First-principles data

Calculations on AuNbCSn (space group P3m1) (at 0.5 GPa) with optB86b-vdW yield a calculated energy gap of 0.00 eV.
With GW (G0W0@PBEsol), we obtain for GeSiS2Se2 (space group C2, #5) (uniaxial strain ε = +0.5% along [001]) a calculated energy gap of 2.77 eV.